FeV(P2O7)2 in #1 by r2SCAN+U and HSE06 (remark: signs depend on the cell's orientation) → piezoelectric stress coefficient e31 -0.16 C/m2, piezoelectric stress coefficient e32 -0.04 C/m2, piezoelectric stress coefficient e33 -0.01 C/m2, piezoelectric stress coefficient e34 0.10 C/m2, piezoelectric stress coefficient e35 0.00 C/m2, piezoelectric stress coefficient e36 0.06 C/m2
orthorhombic perovskite CaRuO3, 600 K by r2SCAN → heat-carrier mean free path (median) 15 nm, median group velocity of heat-carrying phonons 3.6 km/s, τ_median of heat-conducting phonons 3.6 ps
Ca2MgBiN in P4/mmm by HSE06 with spin–orbit coupling → relaxation-time-normalized electrical conductivity of the undoped crystal parallel to the a axis at 300 K 5.7 ×10¹⁸ per Ω m s, relaxation-time-normalized electrical conductivity of the undoped crystal parallel to the a axis at 600 K 6.9 ×10¹⁸ per Ω m s, relaxation-time-normalized electrical conductivity of the undoped crystal parallel to the a axis at 900 K 8.5 ×10¹⁸ per Ω m s, σ_c/τ (undoped, 300 K) 7.8 ×10¹⁸ per Ω m s, σ_c/τ (undoped, 600 K) 10 ×10¹⁸ per Ω m s, σ_c/τ (undoped, 900 K) 13 ×10¹⁸ per Ω m s
ordered Sr1.25Ca0.75Si in #6, conduction electrons by r2SCAN with spin–orbit coupling (remark: The undoped crystal's own electrons and holes change the coefficient by 10 μV/K or more up to 10¹⁹ per cm³ at 900 K, and the second set's often at heavier doping and lower temperature too. Those values hang on the gap, and on giving electrons and holes the same relaxation time. r2SCAN usually makes a gap too narrow. HSE06 gives these bands a gap of 0.84 eV) → 600 K Seebeck coefficient when doped to 1e+18 carriers per cubic centimeter -447 μV K⁻¹, 600 K Seebeck coefficient when doped to 1e+19 carriers per cubic centimeter -260 μV K⁻¹, 600 K Seebeck coefficient when doped to 1e+20 carriers per cubic centimeter -111 μV K⁻¹, 600 K Seebeck coefficient when doped to 1e+21 carriers per cubic centimeter -68 μV K⁻¹
Ba2CaWO6 in I4/m by r2SCAN → mean on-site force constant Φ_ii of Ba 86 N/m, mean on-site force constant Φ_ii of Ca 177 N/m, mean on-site force constant Φ_ii of W 586 N/m, mean on-site force constant Φ_ii of O 183 N/m
Se in C2221 by r2SCAN+rVV10 and r2SCAN → C44 13.8 GPa, C55 3.1 GPa, C66 4.0 GPa
MgNbRuIn intermetallic in #216 by r2SCAN (remark: signs depend on the cell's orientation) → piezoelectric modulus d14 -43.9 pC/N
strontium indium rhodium oxide Sr3InRhO6 in #167 by r2SCAN → one-dimensional rms displacement of Sr atoms at 0 K 0.038 Å, one-dimensional rms displacement of In atoms at 0 K 0.033 Å, one-dimensional rms displacement of Rh atoms at 0 K 0.029 Å, one-dimensional rms displacement of O atoms at 0 K 0.056 Å
copper magnesium iron oxide CuMg14FeO16 in #47 by r2SCAN+U (remark: has imaginary modes; may be too low, without LO-TO splitting) → phonon cutoff frequency 669 cm^-1
U2O(PO4)2 in #64 by r2SCAN+U → rms displacement u_rms of O along [100] at T = 298 K 0.134 Å, √⟨u_b²⟩ of O at 298 K 0.118 Å, root-mean-square displacement of oxygen along the c axis at 298 K 0.109 Å
LaInTeO6 in #163, conduction electrons by HSE06 with spin–orbit coupling → 600 K Seebeck coefficient when doped to 1e+18 carriers per cubic centimeter -486 μV K⁻¹, 600 K Seebeck coefficient when doped to 1e+19 carriers per cubic centimeter -290 μV K⁻¹, 600 K Seebeck coefficient when doped to 1e+20 carriers per cubic centimeter -122 μV K⁻¹
ordered Hg0.25Zn0.75Te in #31 by r2SCAN+rVV10 and r2SCAN → largest squared electromechanical coupling factor for thickness-shear vibration 0.1 %, highest transverse thin-film piezoelectric coefficient e_31,f 0.04 C/m2, largest energy harvesting figure of merit e_31,f²/ε 0 GPa
calcium zinc hafnium sulfide Ca2ZnHfS5 in #36 by r2SCAN → phonon cutoff frequency 365 cm^-1, frequency of the highest longitudinal optical (LO) mode at the Γ point 363 cm^-1, DOS-weighted average phonon frequency ω_av 196 cm^-1, Debye temperature θ_D from the average phonon frequency 376 K, width of the largest phonon bandgap 0 cm^-1, E_ZPE 36.5 meV/atom
SnP2N4 in #35, 600 K by r2SCAN → ω at 50% κ_ph accumulation 54 cm^-1, ω at 90% κ_ph accumulation 225 cm^-1
Cu2HgSiTe2S2 in #5 by r2SCAN → energy above the hull (EAH) 76 meV/atom, cohesion energy 3.21 eV per atom, mass density 6.01 g cm⁻³, formation energy E_f calculated with spin–orbit coupling (SOC) -0.288 eV per atom
InSbSe in Pm by r2SCAN+rVV10 and r2SCAN (remark: signs depend on the cell's orientation) → piezoelectric stress coefficient e31 -0.15 C/m2, piezoelectric stress coefficient e32 -0.09 C/m2, piezoelectric stress coefficient e33 -0.25 C/m2, piezoelectric stress coefficient e35 -0.02 C/m2